DFT results

Ag₂BaF₆ (space group C2/c)
functional: r2SCAN meta-GGA
distance to the next valence band of its spin: 0.00 eV

C₁₈H₁₅NO₂ (space group P1̄)
functional: HSE06 hybrid DFT
theoretical least direct gap: 3.93 eV
theoretical band gap with spin-orbit coupling: 3.89 eV